DFT results

Compound, Symmetry, Theory, Remark, Largest atomic moment [μB], Magnetisation [T], Size of the spin polarisation at Fermi level [%], Lead of parallel spins over the best other order [meV per magnetic atom]
Cu2AsS4, #121, r2SCAN+rVV10, the magnetic order is undecided, 0.12, 0.05, 23, 2
tau-Co21Al2B6, -, DFT-r2SCAN, -, 2.12, 1.08, 56, 26
Mn2Co3Al, #65, DFT-r2SCAN, -, 2.95, 1.38, 66, 50
Ti2VPd, #123, DFT-r2SCAN, -, 1.28, 0.00, 0.00, -17